titanium indium sulfide (Ti2InS) [R3m, no. 160] by r²SCAN → S quadrupolar coupling constant CQ (absolute value) 0.494 MHz, position of the highest-frequency peak in the sulfur NQR spectrum 0.247 MHz
Hf2RuZn [P4/mmm] by r²SCAN → Ru quadrupolar coupling constant CQ (absolute value) 18.9 MHz, position of the highest-frequency peak in the ruthenium NQR spectrum 5.66 MHz, principal EFG component Vzz at the Zn site -0.82 ×10²¹ V/m², EFG asymmetry parameter η at the Zn site 0.00, Zn quadrupolar coupling constant CQ (absolute value) 2.43 MHz, position of the highest-frequency peak in the zinc NQR spectrum 0.730 MHz